Computed values

Li2AgAl2 (space group R-3m) was studied in DFT-r2SCAN, where its cell volume per atom equals 15.2 Å3/atom.
Within r2SCAN+U, ZnCoF₆ (space group R3̄) is found to have a cell volume per atom of 11.2 Å3/atom.
AgAlSeS (space group Cc) was studied in DFT-r2SCAN, where its cell volume per atom equals 22.8 Å3/atom.
Within HSE06+D3, Sb2SeS2 (space group Cm) (no spin) is found to have a cell volume per atom of 24.2 Å3/atom.
Within r2SCAN0, cryolite-type K₃YF₆ (space group P2₁/c) is found to have a cell volume per atom of 18.3 Å3/atom.
Within r2SCAN+U, SrSmCoO₄ (space group I4mm) is found to have a cell volume per atom of 12.2 Å3/atom.
CeS₂Br₂ (space group C2/m) was studied in r2SCAN+rVV10, where its cell volume per atom equals 29.9 Å3/atom.
Within DFT-r2SCAN, VNiP (space group Pnma) is found to have a cell volume per atom of 11.7 Å3/atom.